{"compound": "H-transfer step from adsorbed CHCHCCHCCH to the Rh(100) surface, CHCHCCHCCH* → CHCCHCCHC* + H*", "method": "r2SCAN+rVV10//rev-vdW-DF2", "remark": "the same calculation in rev-vdW-DF2 missed its lab check", "activation barrier from the adsorbed reactant [eV]": 0.64}
{"compound": "loss of one H atom from adsorbed NH3 to the Ir(211) surface, leaving NH2* and H*, at a fluorine precoverage of 14.6 atoms per nm²", "system": "1.09 nm² cell", "method": "optB88-vdW//rev-vdW-DF2", "remark": "the same calculation in rev-vdW-DF2 missed its lab check on clean surfaces' barriers; the layer has a lower arrangement that the search missed; the barrier may be too high, as the path starts above the reactants' lowest state; the surface itself rearranges; the layer rearranges into a higher form than its reference, and a lower one may exist", "activation barrier from the adsorbed reactant [eV]": 3.13, "energy of the transition state relative to the gas-phase reactant [eV]": 0.35, "energy of the transition state less that on the clean surface, both relative to the gas [eV]": 0.82}
{"compound": "Ru(acac)2(CO)2* → Ru(acac)(CO)2* + acac* on Ru(0001) with 23.9 B nm⁻² preadsorbed", "system": "1.59 nm² cell, acac: acetylacetonate", "method": "r2SCAN+rVV10//rev-vdW-DF2", "remark": "the same calculation in rev-vdW-DF2 missed its lab check on clean surfaces' barriers; the surface itself rearranges; the search may have missed a lower arrangement of the layer; only an estimate, as no saddle converged", "activation barrier from the adsorbed reactant [eV]": 1.98, "energy of the transition state relative to the gas-phase reactant [eV]": -0.11}